[r²SCAN] Hf2Hg (101) surface (space group I4/mmm, No. 139), outermost layer a half-occupied layer of Hg, subsurface Hf: surface energy = 1.90 J/m2
[HSE] α-quartz SiO2, complex formed by potassium at an interstitial site and substitutional hafnium on the silicon site (K_i–Hf_Si) (remark: the host may rearrange around Hf_Si–K_i(-1)): net spin moment (charge -1) = 0 μB